Simulation summary

RPBE gives Ni-site Ag in the Σ5 (310)/[001] symmetric tilt GB of NiAl with the CsCl structure (segregant areal density 1.29 nm^-2) (remark: not checked against measurements) a most-stable-site segregation energy, bulk NiAl same-site reference, negative when bound of -0.71 eV.